Computed values

hexagonal LiPd (10-11)/trigonal SrMg2Sb2 (0001)
functional: r2SCAN+rVV10
shortest film–substrate distance: 2.53 angstrom
dipole potential step across the interface: 0.60 eV

B in place of Si at the interface of C54-TiSi2(010) on Si(001), 1.35×10¹⁴ per cm²
functional: HSE
remark: another sort of site lies lower; an idealized interface; the same calculation in r2SCAN failed its lab check
ΔΦ_Bn (doped − undoped): 0.24 eV

tetragonal ZnSnAs2 (100)/rock-salt MgO (100)
functional: r2SCAN+rVV10
W_sep: 0.60 J/m²
shortest film–substrate distance: 2.14 angstrom
dipole potential step across the interface: 1.12 eV

largely disordered Ni3Tl on top of a-HfO2, interfacial oxygen 2 nm⁻²
functional: r²SCAN
remark: a learned potential made the glass; this method failed its lab check
effective work function: 4.773 eV

hexagonal La (0001)/β-Mo2N (101)
functional: r2SCAN+rVV10
W_sep: 3.27 J/m²
shortest film–substrate distance: 2.34 angstrom
Φ(La) − Φ(Mo2N): -0.62 eV

RuAl(110) on TiSi(110) (FeB structure)
functional: r2SCAN+rVV10
remark: this method failed its lab check
W_sep: 3.60 J/m²
work of adhesion W_ad (at most 2γ_metal): 3.60 J/m²
equilibrium contact angle: 71 degrees

Ru3Cr on top of a-SiO2
functional: r²SCAN
remark: a learned potential made the glass
effective work function: 4.315 eV
metal work function after separation from the dielectric: 4.422 eV
unrelaxed interfacial separation energy per unit area: 0.992 J/m²

Sr-terminated SrHfO3 (101) (orthorhombic perovskite structure) covered by Au (001)
functional: r2SCAN+rVV10
remark: this method failed a lab check: a work of adhesion's change between two substrates
W_sep: 0.92 J/m²
work of adhesion W_ad (at most 2γ_metal): 0.92 J/m²
equilibrium contact angle: 110 degrees

cubic BN (100)/tetragonal Si3Ge (110) [diamond structure (100)]
functional: r2SCAN+rVV10
shortest film–substrate distance: 1.68 angstrom
dipole potential step across the interface: 3.11 eV

cubic AlAs (110)/cubic SiGe (110) heterojunction, fit 2
functional: r2SCAN+rVV10 with HSE06 band edges
remark: this method missed its lab check
valence band offset of AlAs with respect to SiGe: -0.89 eV
conduction band offset of AlAs with respect to SiGe: 0.08 eV

WTe2 on PtS2
functional: HSE06 with r2SCAN's spin-orbit shift
theoretical band gap E_g of PtS2: 2.621 eV
theoretical band gap E_g of WTe2: 1.139 eV

film of CsCl-type NdCd (110) on B1 NaI (100)
functional: r2SCAN+rVV10 with HSE06 band edges
remark: this method failed a lab check: a barrier's change between two metals on one substrate; 4f levels left out
n-type Schottky barrier: 0.91 eV
p-type Schottky barrier: 3.56 eV